First-principles data

the conversion of adsorbed H2O to adsorbed OH plus adsorbed hydrogen on Ru(0001) covered beforehand by 1.3 COD per nm² (1.59 nm² cell, cod: 1,5-cyclooctadiene) was studied in rev-vdW-DF2, where its oxygen-hydrogen distance in the activated complex (bond being broken) equals 1.42 Å, its TS imaginary mode frequency with a frozen slab (absolute value) equals 1180 cm^-1, its net QTAIM charge on the adsorbate in the transition state equals -0.40 e and its zero-point energy contribution to the forward activation barrier equals -0.20 eV.